Calculated properties

At the G0W0 with spin-orbit coupling level, Cd₂S₅Zn₃ (space group R3m) shows a theoretical band gap E_g of 2.68 eV. According to r²SCAN+rVV10, kieserite (MgSO₄·H₂O) has a calculated density of 2.64 g/cc, a formation energy with respect to competing phases of -26 meV/atom and a cohesive energy per atom of 4.49 eV/atom. In the lab, it shows a density of 2.57 g/cm³ (monoclinic, 298 K). According to r²SCAN, Sc4Ni2Hg5 (space group I4/mmm) has a total magnetic moment per atom of 0.00 μ_B/atom. At the an optimally tuned hybrid (PBE-based, with a spin-orbit correction) level, rhombohedral LaN₃W shows a theoretical difference between the minimum direct gap and the fundamental gap with the optimally tuned hybrid functional of 0.24 eV. At the HSEsol level, monoclinic O₄WZn shows a total magnetic moment per atom of 0.00 μ_B/atom. According to r²SCAN, CuPt₂Sn (space group P4/mmm) has a calculated density of 15.28 g/cc, a formation energy with respect to competing phases of 60 meV/atom, a cohesive energy per atom of 4.97 eV/atom and a total DOS at the Fermi energy of 0.29 per eV per atom. At the r²SCAN+rVV10 level, Ca₃La₃Pt₄ (space group Amm2) shows a total magnetic moment per atom of 0.00 μ_B/atom. According to r²SCAN+U, F₄₈Mo₈WY₇ (space group R-3) has a modulus of rigidity of 14 GPa and a Young's modulus E of 27 GPa.